Calculated properties

With HSE, we obtain for Mg2SiSe4 (space group P-3m1) a volume per atom of 23.3 Å³ per atom. Calculations on SrPtGa6 (space group P4/mmm) with DFT-LDA yield a volume per atom of 18.7 Å³ per atom. With GGA-PBEsol, we obtain for Bi2Ge2O7 (space group Fd-3m) (+2.4% uniaxial strain along [001]) a volume per atom of 12.1 Å³ per atom. Calculations on VMoP2 (space group P-3m1) with PET-MAD-S 1.6 (machine-learned potential) yield a volume per atom of 13.8 Å³ per atom. Calculations on Pt2Pd3Cu (space group P4/mmm) (-0.8% uniaxial strain along [100]) with r²SCAN yield a volume per atom of 14.4 Å³ per atom. With GGA-PBEsol, we obtain for Cs2UO2I4 (space group C2/m) a volume per atom of 38.5 Å³ per atom. Calculations on SrHg2P2 (space group P-3m1) with GGA-PBEsol yield a volume per atom of 23.5 Å³ per atom. Calculations on TiPd2Ag4 (space group C2/m) (-0.5% uniaxial strain along [010]) with r²SCAN yield a volume per atom of 16.3 Å³ per atom. Calculations on FeC4O4 (space group Ibam) (-2% uniaxial strain along [100]) with rev-vdW-DF2 yield a volume per atom of 13.8 Å³ per atom. Calculations on Fe4Co3Ni (space group I4/mmm) with GGA-PBEsol yield a volume per atom of 11.0 Å³ per atom. With r²SCAN, we obtain for Ba2Hg4Si3GeO14 (space group Pm) a volume per atom of 15.3 Å³ per atom. With GGA-PBEsol, we obtain for Pb2SeS (space group P4/mmm) (-0.75% biaxial strain in the (001) plane) a volume per atom of 26.7 Å³ per atom. Calculations on VSeS (space group R-3m) with rev-vdW-DF2 yield a volume per atom of 18.5 Å³ per atom. With r²SCAN, we obtain for Ge4SeTe3 (space group Pm) (at 6 GPa) a volume per atom of 23.7 Å³ per atom. With MACE-MPA-0 (machine-learned potential), we obtain for RuPt6Ag3 (space group P3m1) a volume per atom of 16.0 Å³ per atom. Calculations on Zr2Pt3S5Se5 (space group P3m1) with r²SCAN+D3(BJ) yield a volume per atom of 21.3 Å³ per atom.